DFT results

Formula & Space group & Functional & Result \\
\hline
K4(O2)Br3 & C2/c, #15 & r²SCAN+rVV10 & oxygen electric field gradient (Vzz) -24.8 ×10²¹ V/m²; oxygen electric field gradient (EFG) asymmetry parameter 0.86; magnitude of e²qQ/h at the O site 15.3 MHz; highest pure quadrupole resonance frequency of oxygen 4.15 MHz \\
Y5Mg & Cm & r2SCAN meta-GGA & magnesium electric field gradient (Vzz) 0.78 ×10²¹ V/m²; magnesium electric field gradient (EFG) asymmetry parameter 0.55; magnitude of e²qQ/h at the Mg site 3.77 MHz; highest pure quadrupole resonance frequency of magnesium 1.07 MHz \\